{"formula": "SnGeS4", "sg": "I41/a", "case": "sheet, 3 layers", "xc": "LDA", "mean electron mass [electron masses]": 0.21}
{"formula": "YScAl2O6", "sg": "Imm2", "xc": "mBJ", "mean electron mass [electron masses]": 1.88}
{"formula": "AlGaS3", "sg": "R3c", "xc": "PW91", "mean electron mass [electron masses]": 0.16}
{"formula": "Bi2Se3Te3Y2", "sg": "Cm, #8", "xc": "LDA", "mean electron mass [electron masses]": 0.19}
{"formula": "In4N12ScY7", "sg": "I4/mmm, #139", "xc": "r2SCAN+rVV10", "mean electron mass [electron masses]": 0.13}
{"formula": "MgO3Sn2", "sg": "C2/m, #12", "case": "nanosheet, 2 ML", "xc": "PBE+D3(BJ)", "mean electron mass [electron masses]": 0.91}
{"formula": "GeO16PbSi4Sn2", "sg": "Cm, #8", "xc": "rSCAN", "mean electron mass [electron masses]": 0.35}
{"formula": "Ge2SnN4", "sg": "Pm", "xc": "PBEsol", "mean electron mass [electron masses]": 0.19}
{"formula": "NaLiCl2", "sg": "P4/mmm", "xc": "PBEsol", "mean electron mass [electron masses]": 0.42}
{"formula": "Ge3Mg2O12SnZn2", "sg": "R3, #146", "xc": "PBEsol", "mean electron mass [electron masses]": 0.25}
{"formula": "BiLi2O6Sb", "sg": "R3, #146", "xc": "vdW-DF-cx", "mean electron mass [electron masses]": 0.42}
{"formula": "Ca4GeO12SiTi2", "sg": "I4/mmm, #139", "xc": "PBEsol", "remark": "doubtful", "mean electron mass [electron masses]": 0.55}
{"formula": "Tl3SiF7", "sg": "P4/mbm", "xc": "PBEsol", "mean electron mass [electron masses]": 0.46}
{"formula": "Be4TeSe3", "sg": "P-43m", "xc": "PBEsol", "mean electron mass [electron masses]": 0.31}
{"formula": "HgZn3Te2Se2", "sg": "Cm", "xc": "GLLB-SC", "mean electron mass [electron masses]": 0.07}
{"formula": "LaMg2O6Ta", "sg": "R-3, #148", "xc": "PBEsol", "remark": "doubtful", "mean electron mass [electron masses]": 1.11}